Calculated properties

r2SCAN meta-GGA predicts that W at the Σ7 (321)[-111] symmetric tilt grain boundary in fcc Cu (one solute atom per 0.96 nm²) (remark: only its sign was checked against measurements) has a Rice-Wang embrittlement energy per solute atom, signed negative for embrittlers and positive for cohesion enhancers, solute not redistributed after cleavage of 1.01 eV and a segregation-induced change in ideal work of fracture per unit area, solute staying at its as-cleaved site of 0.17 J/m^2.

r2SCAN with HSE06 band edges predicts that the Co interstitial (Coᵢ) in ceria (CeO₂) (space group No. 225) (remark: a lower state may be missing; less sure for a partly filled d or f shell; r2SCAN misplaces the host's 4f levels; a charge may not be stable; an unsure finite-size correction; the host's gap may be too narrow) has a charge-state transition level (5+/4+) referenced to the VBM of 0.00 eV and a charge-state transition level (5+/4+) under the CBM of 3.62 eV.

a collision-limit estimate on PBE0-D3(BJ) predicts that the gas-phase reaction Hf(iBu)(OMe)3 → Hf(OMe)3 + iBu (remark: not checked against measurements) has a log10 of an upper bound on the high-pressure rate constant in s⁻¹ at 200 °C of -11.6, a log10 of an upper bound on the high-pressure rate constant in s⁻¹ at 300 °C of -5.9 and a log10 of an upper bound on the high-pressure rate constant in s⁻¹ at 400 °C of -1.9.

ωB97M-V/SMD//B3LYP-D4 gives the aqueous cleavage of the Hf-O bond of Hf(OH)3-OY(OH)2(H2O) (a cluster model of doped or mixed HfO2) by HF (3 further explicit waters, etchant at 1 mol/L, a path on which the metal first binds the new group) (remark: this method missed its lab check; a structure keeps a stray imaginary mode; includes the metal's uptake of water; the metal may hold too few waters; forms with a further bridge, which can be much lower, were left out) a relative free energy of the pre-cleavage intermediate carrying a new non-aqua ligand on the metal (25 °C, sum of isolated reactants set to zero) of -162.1 kJ/mol.